First-principles data

LiSbTe2 in R-3m, rhombohedral, -2% biaxial strain in the (0001) plane by PBE -> (0001) out-of-plane strain 1.608 %
Ru4Ge3Sn in R3, +2.4% biaxial strain in the (0001) plane by PBEsol -> (0001) out-of-plane strain -1.718 %